Calculated properties

Task: estimate the r2SCAN+rVV10 result for V12AlSn3 (Pmmm) (at a pressure of 20 GPa).
Answer: density of states within about 0.4 eV of the Fermi energy 1.076 states/eV per atom